Simulation summary

Formula, Case, Functional, Remark, Result
hydroxylated anatase TiO2(001) surface (4.7 terminal OH/nm²), "P atom (bonded to 3 O and C) of intact adsorbed BuPO3H2, θ = 0.78 nm⁻²", r2SCAN ΔSCF on r2SCAN+rVV10 geometries, not checked against measurements; the real surface's full reconstruction is left out, core-level P 2p3/2 binding-energy shift (relative to P bonded to 3 O and C in gaseous BuPO3H2) -0.09 eV; initial-state part of the P 2p3/2 shift (relative to P bonded to 3 O and C in gaseous BuPO3H2) 1.28 eV; final-state (screening) part of the P 2p3/2 shift (relative to P bonded to 3 O and C in gaseous BuPO3H2) -1.37 eV
amorphous In-Zn oxide (In:Zn = 5:1), "In atom (bonded to 6 O; 2.99 Å from the defect) at an O vacancy holding one H (charge -1; as H on metal; the missing O was bonded to 4 In; nearest metals In at 1.7 Å, In at 2.4 Å, In at 2.4 Å, In at 2.8 Å and Zn at 3.4 Å)", HSE06 on r2SCAN geometries, "such values missed their lab check, which had only other elements; a learned potential made the glass; metals trap two of the electrons, and in HSE06 such forms are almost never as stable as charge +1", C_Q(¹¹⁵In) 177 MHz
bare Cu(111) surface, "C atom (bonded to O and Co; one of 2 alike) of intact adsorbed Co2(CO)8, θ = 1.14 nm⁻²", r2SCAN ΔSCF on r2SCAN+rVV10 geometries, "its lab check passed, but had no case like this; at best metastable, as a reacted form is lower; a charge-transfer final state, so the main line may lie higher", C 1s core-level binding energy relative to EF (calibrated against one experimental peak) 286.67 eV
a free-standing (011) film of 8 cation layers cut from polar orthorhombic (Pca21) ZrO2, "polar axis c, with 3 × (O added as a peroxide) on each face per 38 Å² cell", r2SCAN on r2SCAN+rVV10 geometries, not checked against measurements; includes the effect of the field from its faces' net charge; the bare film is only metastable, "energy to add oxygen from O2 to the adsorbate-free film as peroxide, per added atom (negative if downhill) 0.450 eV"